solid Ti2(dmae)4(C2H4O2)2 (C2H4O2 has SMILES [O-]CC[O-]), P-1 phase, molecular solid, 1 formula unit in each primitive cell; rev-vdW-DF2 (remark: this method missed its lab check on differences between like compounds; melting and decomposition are ignored; this method overstates metal-organics' vapor pressures, on average over tenfold; this functional's sublimation energies depend on the pseudopotentials); common logarithm of the equilibrium vapor pressure in Pa at 25 °C -6.8; common logarithm of the equilibrium vapor pressure in Pa at 175 °C 0.9; common logarithm of the equilibrium vapor pressure in Pa at 225 °C 2.4; common logarithm of the equilibrium vapor pressure in Pa at 275 °C 3.6; T_sub(P_vap = 1 Torr) 489 K
solid Ti(C4H10Se)2Cl4 (C4H10Se has SMILES CC[Se]CC), molecular crystal, space group P21/c, Z = 4 in the primitive cell; rev-vdW-DF2 (remark: this method missed its lab check on differences between like compounds; melting and decomposition are ignored; this method overstates metal-organics' vapor pressures, on average over tenfold; this functional's sublimation energies depend on the pseudopotentials); common logarithm of the equilibrium vapor pressure in Pa at 25 °C -5.9; common logarithm of the equilibrium vapor pressure in Pa at 125 °C 0.0; common logarithm of the equilibrium vapor pressure in Pa at 175 °C 1.9; common logarithm of the equilibrium vapor pressure in Pa at 225 °C 3.4; T_sub(P_vap = 1 Torr) 456 K
solid Ba(C11H21N2)2 (C11H21N2 has SMILES CC(=CC(C)=NC(C)C)[N-]C(C)C), molecular crystal, sp. gr. C2/c, Z(primitive) = 2, assumed isotypic with the Sr analogue; PBE0-D4//rev-vdW-DF2 (remark: the same calculation in rev-vdW-DF2 missed its lab check on differences between like compounds; melting and decomposition are ignored; this method overstates metal-organics' vapor pressures, on average over tenfold; a very soft mode may overstate the entropy and pressure); common logarithm of the equilibrium vapor pressure in Pa at 25 °C -1.5; common logarithm of the equilibrium vapor pressure in Pa at 125 °C 3.8; common logarithm of the equilibrium vapor pressure in Pa at 175 °C 5.6; common logarithm of the equilibrium vapor pressure in Pa at 225 °C 7.0; T_sub(P_vap = 1 Torr) 360 K
solid Pd(C8H11O2)2 (C8H11O2 has SMILES CC(=O)C1=C([O-])CCCC1), molecular crystal, space group Pbca, 4 formula units per primitive cell; r²SCAN-D4//rev-vdW-DF2 (remark: the same calculation in rev-vdW-DF2 missed its lab check on differences between like compounds; melting and decomposition are ignored; this method overstates metal-organics' vapor pressures, on average over tenfold); common logarithm of the equilibrium vapor pressure in Pa at 25 °C -8.9; common logarithm of the equilibrium vapor pressure in Pa at 225 °C 1.8; common logarithm of the equilibrium vapor pressure in Pa at 275 °C 3.2; common logarithm of the equilibrium vapor pressure in Pa at 325 °C 4.4; T_sub(P_vap = 1 Torr) 510 K
solid Al2(NMe2)4(Me)2, molecular crystal, space group P21/c, 4 formula units per primitive cell, hypothetical packing copied from the Ga analogue, an ordered model of a disordered crystal; PBE0-D4//rev-vdW-DF2 (remark: the same calculation in rev-vdW-DF2 missed its lab check on differences between like compounds; melting and decomposition are ignored; this method overstates metal-organics' vapor pressures, on average over tenfold); common logarithm of the equilibrium vapor pressure in Pa at 25 °C 1.2; common logarithm of the equilibrium vapor pressure in Pa at 50 °C 2.3; common logarithm of the equilibrium vapor pressure in Pa at 100 °C 4.2; common logarithm of the equilibrium vapor pressure in Pa at 150 °C 5.6; T_sub(P_vap = 1 Torr) 319 K
solid Fe(C8H10O4)(CO)3 (C8H10O4 has SMILES C=C(C(=C)C(=O)OC)C(=O)OC), molecular crystal, space group P21/c, 4 formula units per primitive cell; r²SCAN+rVV10//rev-vdW-DF2 (remark: the same calculation in rev-vdW-DF2 missed its lab check on differences between like compounds; melting and decomposition are ignored); common logarithm of the equilibrium vapor pressure in Pa at 25 °C -3.1; common logarithm of the equilibrium vapor pressure in Pa at 50 °C -1.5; common logarithm of the equilibrium vapor pressure in Pa at 100 °C 1.0; common logarithm of the equilibrium vapor pressure in Pa at 150 °C 2.9; T_sub(P_vap = 1 Torr) 400 K